Computed values

## Zr3TiMo2N6 [C2/m], (100) surface, 15.5 Å film
DFT-PBEsol results
work function: 3.90 eV

## GdPt2Ge2 (100) [P4/nmm], 6.4 Å thick
DFT-HSE06 results
work function: 4.25 eV

## Mg2YAg, (110) film, about 7 Å thick
optPBE-vdW results
work function: 3.73 eV

## IrB2 [Pmmn], (100) surface, 7.8 Å film
DFT-r2SCAN results
work function: 5.24 eV

## CaC6 (10-10) [R-3m], 6.2 Å thick
DFT-HSE06 results
remark: doubtful
work function: 3.29 eV

## Ta4NbC4 [I4/m], (001) surface, 6.7 Å film
DFT-PBEsol results
work function: 3.65 eV

## Y5PdCu4 (110) [P4/mmm], 7.3 Å thick
DFT-HSE06 results
work function: 3.13 eV

## Y2Mo2Ge2C, (100) film, about 9 Å thick (on the ordered crystal's own axes), with W for the outermost Mo
DFT (LDA) results
work function: 3.92 eV

## CaAuAl2 (001) [Cmcm], 14.0 Å thick
DFT-PBEsol results
work function: 4.10 eV

## Hf3Pd2In3 (10-10) [P-62m], 6.4 Å thick
DFT-r2SCAN results
work function: 4.16 eV

## RhCoNiAl3 (11-20) [P3m1], 6.1 Å thick
DFT-r2SCAN results
remark: doubtful
work function: 4.82 eV

## Ru2Co3, (100)-oriented film, approximately 11 Å thick, {211} in cubic notation, with copper replacing the outermost ruthenium
DFT-r2SCAN results
remark: doubtful
work function: 4.74 eV

## In3Te (110) [P4/mmm], 13.9 Å thick
DFT-r2SCAN results
work function: 4.09 eV

## TiCo2P2 [P-3m1], (11-20) surface, 3.6 Å film
DFT-PBEsol results
work function: 4.70 eV

## LaCuGa3 (100) [I4mm], 4.2 Å thick
DFT-PBEsol results
work function: 4.08 eV

## SrAu4ZnIn, (100) film, about 7 Å thick, with Pt for the outermost Au
HISS results
work function: 3.85 eV

## YNbSn (100) [P4/nmm], 6.2 Å thick
DFT-HSE06 results
work function: 3.66 eV

## Nb2WMo8 [C2/m], (110) surface, 9.3 Å film
DFT-PBEsol results
work function: 3.82 eV

## Hf6Si2P (10-10) [P-62m], 12.4 Å thick
DFT-PBEsol results
work function: 3.97 eV

## La2NiPtO6 [P21/c], (010) surface, 8.5 Å film
DFT-r2SCAN results
work function: 5.25 eV

## Ir5Rh4 (001) [Immm], 11.4 Å thick
DFT-PBEsol results
work function: 5.58 eV

## TiNbSi4 [C2/m], (100) surface, 20.4 Å film
DFT-r2SCAN results
work function: 4.35 eV

## BaFeRhAs2 (100) [I-4m2], 6.0 Å thick
r2SCAN+rVV10 results
work function: 3.45 eV

## BaCa3Pd [P63/mmc], (10-10) surface, 7.0 Å film
DFT-HSE06 results
work function: 2.61 eV